Computed values

crystal & symmetry & system & functional & remark & net moment [μB per atom] \\
\hline
strontium manganite & R$\bar{3}$c & - & HSE & not the ground state & 0.60 \\
GdKS$_{2}$ & R$\bar{3}$m & - & MS1 & - & 1.75 \\
Al$_{3}$Co$_{4}$W & I4/mmm & - & r²SCAN & - & 0.38 \\
CoFePt$_{2}$ & P4/mmm & - & GGA-PBEsol & - & 1.37 \\
CoMgMnPt & P$\bar{4}$2m & +2% biaxial strain in the (100) plane & GGA-PBEsol & - & 1.06 \\
Al$_{3}$Ga$_{3}$Mn$_{2}$ & C222 & +1.2% biaxial strain in the (001) plane & GGA-PBEsol & - & 0.47 \\
NpP & Fm-3m & - & DFT-LDA & - & 1.73 \\
Hf2Ir2Co2GaAl & P-4m2 & -1.6% biaxial strain in the (001) plane & GGA-PBEsol & doubtful & 0.21 \\